Computed values

Ge1 O5 W1 [Pmma, orthorhombic] / PBE / theoretical energy band gap 0.21 eV
α-KHF₂ [I4/mcm, tetragonal], (100) slab, 10.9-Å-thick slab / r²SCAN / film thickness t from the outermost nuclear positions 9.891 Å / minimum distance between any two atoms 1.065 Å
ordered PdGe₀.₅Si₀.₅ [Pmc2₁, orthorhombic] / PET-OMat-S (machine-learned potential) / heat of formation -0.47 eV atom⁻¹
Ag1 I2 In1 [I4/mcm, tetragonal] / PBEsol / elastic modulus C33 35.60 GPa / elastic modulus C44 8.77 GPa / max. Γ phonon freq. (computed cell) 138.0 cm⁻¹ / ν_VRH 0.334 / polycrystalline P-wave velocity 2.375 km s⁻¹ / transverse elastic wave velocity in the polycrystal 1.187 km s⁻¹
Cs2 Mn1 Te2 [C2/c, monoclinic], Mn-site Cu (Cu_{Mn}), 1 of 6 replaced / r2SCAN+rVV10 / net spin magnetisation per cell 4 Bohr magnetons / maximum local spin moment 4.346 Bohr magnetons
WMo3N4 [P-3m1], neutral C interstitial, 32-atom cell, from the pure elements / PET-MAD-S 1.6 (machine-learned potential) / formation energy 3.25 eV
ordered Sn₀.₅Ge₀.₅ [P3m1, trigonal], Sn-site Sb (Sb_{Sn}) (next to 4 Sn), 1 of 12 replaced / PBEsol / density of states within about 0.4 eV of the Fermi energy 0.173 states/eV per atom
Nb1 O5 Ta1 [Cm, monoclinic], (010) slab, 3.9-Å-thick slab / PBE / ionization energy 6.74 eV
ordered PbSe₀.₅Te₀.₅ [R3̄m, rhombohedral], (112̄0) slab, 9.0-Å-thick slab / r²SCAN / ionization energy 4.99 eV
ordered Sr₂.₅Ca₀.₅NbO₄ [I4/mmm, tetragonal] / PBEsol / atomic volume 14.4 Å3/atom
Co1 Ru1 [P2/m, monoclinic], (001) slab, 19.1-Å-thick slab / PBE / E_vac − EF 4.97 eV
Ag2 Pt3 [C2/m, monoclinic], (001) slab, 13.5-Å-thick slab / PBEsol / density of states within about 0.2 eV of the Fermi energy 0.869 states/eV per atom
Co3 Pt1 [Cmmm, orthorhombic] / EAM (force field) / atomic volume 11.9 Å3/atom
ordered In₀.₆Al₀.₂Ga₀.₂P [Cm, monoclinic] / PBE / conduction-band effective mass 0.08 m_0
ordered Sb₂Se₁.₅Te₁.₅ [Cm, monoclinic], ultrathin sheet, 2-layer slab / HSE06+D3(BJ) (remark: doubtful) / ionization energy 5.47 eV
ordered Hf₀.₂₅Zr₀.₅Ti₁.₂₅N [Amm2, orthorhombic] / r²SCAN / density of states within about 0.4 eV of the Fermi energy 0.460 states/eV per atom